First-principles data

compound	symmetry	method	result
ZrTiS4	P-3m1	r2SCAN+rVV10	average electron effective mass 1.00 m_0
Mg3Mn3(AsO4)4	P21/c	HSE06	computed smallest direct gap 3.64 eV
ordered RbI0.25Br0.75	Cmmm	HSE06	computed smallest direct gap 5.02 eV; computed E_g (with SOC) 4.77 eV; computed minimum direct band gap with spin-orbit coupling 4.77 eV
Au2 Ca1 F8	P4/mcc	r2SCAN+SOC	SOC-induced valence-band spin splitting 0.00 meV; α (VB spin splitting) 0.00 eV Å; conduction-band spin splitting 0.00 meV; conduction-band spin-splitting coefficient α 0.00 eV Å
Ca1 Mg5 Sb4	P-3m1	r2SCAN+rVV10	convex hull distance ΔE_hull 5 meV atom⁻¹; cohesive energy 2.93 eV per atom; density 3.99 g/cc; energy of formation including the spin-orbit interaction -0.681 eV per atom
Au1 Ir1 Sr3	C2/m	r2SCAN	PDOS(E_F) of strontium 4d orbitals per eV per atom of Sr 0.53; PDOS(E_F) of iridium 5d orbitals per eV per atom of Ir 0.46; PDOS(E_F) of gold 5d orbitals per eV per atom of Au 0.022
Ca2 In3 Rh2	C2/m	r2SCAN	elastic constant C11 88.8 GPa; elastic constant C12 51.4 GPa; elastic constant C13 48.4 GPa; elastic constant C22 120 GPa; elastic constant C23 79.9 GPa; elastic constant C33 109 GPa
Mg1 Mn1 O6 V2	Cm	r2SCAN+U	d ln M/d ln V 0.21; hydrostatic bulk modulus 125 GPa
Hg2 Sb1 Tl6	P-62m	r2SCAN	volume-normalised absorption cross-section of a small spherical particle in water over 400–700 nm 12 μm²/μm³; volume-normalised absorption cross-section of a small spherical particle in water over 700–1350 nm 4.1 μm²/μm³
Cl1 Ga1 P1	R-3m	r2SCAN+SOC	SOC-induced valence-band spin splitting 0.00 meV; α (VB spin splitting) 0.00 eV Å; conduction-band spin splitting 0.00 meV; conduction-band spin-splitting coefficient α 0.00 eV Å
Sc1 Te6 Tl3 Y2	C2/m	HSE06	computed smallest direct gap 1.40 eV; computed E_g (with SOC) 0.71 eV; computed minimum direct band gap with spin-orbit coupling 1.13 eV
AgCuNi2F8	Cmmm	r2SCAN+U	density 5.07 g/cc
CaAg2SiSe4	I222	r2SCAN+rVV10	hole effective mass along [001] 0.24 m_0; m_h* (∥ a) 0.26 m_0; effective mass of holes in the b direction 0.95 m_0
Cu1 Nb1 Ru2	P4/mmm	r2SCAN	CIE L* 84; a* (CIELAB colour) -2; b* (CIELAB color) -1; CIELAB chroma C* 2
Hf1 K2 Pu2 Te6	C2/m	r2SCAN+rVV10	K-site V_zz -0.81 ×10²¹ V/m²; asymmetry parameter of the electric field gradient at K 0.21; absolute value of eQV_zz/h at the potassium nucleus 1.18 MHz; highest ν_NQR(K) 0.594 MHz; Hf-site V_zz 3.42 ×10²¹ V/m²; asymmetry parameter of the electric field gradient at Hf 0.98
Ga1 Ge2 Sn1	I-42d	HSE06	computed bandgap energy 0.00 eV